Calculated properties

1. ordered Si₀.₅Sn₀.₅ (Fmmm): hybrid DFT (HSE06) N(E) within ~0.4 eV of EF 0.043 states/eV per atom
2. CSi₇Sn₈ (P1): DFT (PBEsol) N(E) within ~0.4 eV of EF 0.184 states/eV per atom
3. Mo₇Nb₉ (Pm3̄m), Mo-site Pb (site 2 of 3), 1 in 14: rev-vdW-DF2 N(E) within ~0.4 eV of EF 0.725 states/eV per atom
4. InLu₂Ni₂ (P4/mbm), In-site Mg, 1 in 6: DFT (r2SCAN) N(E) within ~0.4 eV of EF 0.655 states/eV per atom
5. Ta2Si (I4/mcm): BEEF-vdW N(E) within ~0.4 eV of EF 0.598 states/eV per atom
6. Nb₂SbTi (P4₂/mmc), neutral Sb on the Ti site, 32-atom cell: DFT (r2SCAN) N(E) within ~0.4 eV of EF 0.816 states/eV per atom
7. rocksalt scandium nitride (Fm3̄m), neutral missing Sc atom, 32-atom cell: DFT (PBEsol) (remark: doubtful: a missing or small moment may come from starting with too little spin, or none) N(E) within ~0.4 eV of EF 0.261 states/eV per atom
8. C₄Mo₂NbTi (P1̄), neutral Nb on the Mo site, 32-atom cell: DFT (PBEsol) N(E) within ~0.4 eV of EF 0.327 states/eV per atom
9. CoSiY (P4/nmm), neutral Si on the Co site, 24-atom cell: HLE17 N(E) within ~0.4 eV of EF 0.688 states/eV per atom, spin polarisation near the Fermi level 18.24 %, net spin magnetization integrated over the cell 6.334 μ_B, maximum local spin moment 0.660 μ_B
10. FeS₆Ti₃ (P3̄1c), neutral Fe self-interstitial, 40-atom cell: r²SCAN+rVV10 N(E) within ~0.4 eV of EF 0.510 states/eV per atom, spin polarisation near the Fermi level -50.60 %, net spin magnetization integrated over the cell 17.9 μ_B, maximum local spin moment 3.438 μ_B
11. C₅FTi₆ (C2/m), neutral missing C atom (site 2 of 3), 36-atom cell: BEEF-vdW N(E) within ~0.4 eV of EF 0.367 states/eV per atom
12. Ag₅AlAu₂ (Pbam): DFT (PBEsol) N(E) within ~0.4 eV of EF 0.279 states/eV per atom